DFT results

Pt5Mn [P4/mmm, no. 123] / r2SCAN (remark: not the ground state) / total magnetic moment per atom: 0.60 μB per atom
BaLi4Sb2 [R-3m, no. 166], +4.5% shear strain between [0001] and [11-20] / HSE03 / calculated E_g: 0.79 eV
Pt2Ni3TiAl6 [Amm2, no. 38], +2.25% uniaxial strain along [100], other dimensions held / SevenNet-0 (machine-learned potential) (remark: doubtful: it relaxed to a cell whose proportions differ from the given one's by over 8%) / energy difference ΔE with respect to the unstrained lattice: 3.984 meV atom⁻¹ / σ (uniaxial, tension positive): 3.913 GPa
Os3Pd4 [C2/m, no. 12] / PBEsol / formation energy: 0.18 eV/atom
PtAl4Si [P4/mmm] / r2SCAN / formation energy: -0.51 eV/atom
Rh2CoAs [I4/mmm, no. 139], on the lattice of Rh2CoSb / HSE06 / total magnetic moment per atom: 0.69 μB per atom
HfZrSiO6 [P3m1, no. 156] / PBEsol / electron band mass: 1.38 m₀
ordered BaI1.5Br0.5 [P-3m1, no. 164] / LDA / formation energy: -2.15 eV/atom
Ti3Ni3Si2Ge [P-6, no. 174], on the lattice of Ti3Pd3Si2Ge / r2SCAN / density of electronic states g(E) within roughly 0.2 eV on either side of the Fermi level: 0.649 states/eV per atom
CSe [Pnma, no. 62] / HSE06+D3 / mass density: 2.296 g/cm³ / mean distance to the closest neighbouring atom: 1.659 Å / unit cell dimension a: 8.458 Å / unit-cell parameter b: 7.009 Å / cell parameter along the c axis: 4.440 Å / d_avg (Se site to first-shell neighbours): 1.659 Å
high-temperature La2WO6, -0.75% biaxial strain in the (001) plane / TASK / electron band mass: 1.79 m₀
RbSbV2O6 [I-42m, no. 121], at 9 GPa / LAK / total magnetic moment per atom: 0.20 μB per atom
Ag2CdGeSeTe3 [P1, no. 1] / r2SCAN (remark: doubtful: a label or description may not fit the structure that was computed) / configurational energy relative to the ordered Cm structure containing 50% unlike pairs: 0.067 meV atom⁻¹
HfCr2N [Cmmm, no. 65] / r2SCAN / volume: 12.2 Å^3/atom
PbZrO3 [Amm2, no. 38], -1.5% uniaxial strain along [001] / AK13 / calculated lowest direct bandgap: 4.101 eV
ordered TiSSe0.5Te0.5 [Cm, no. 8], at 1 GPa / rev-vdW-DF2 / density of electronic states g(E) within roughly 0.2 eV on either side of the Fermi level: 0.332 states/eV per atom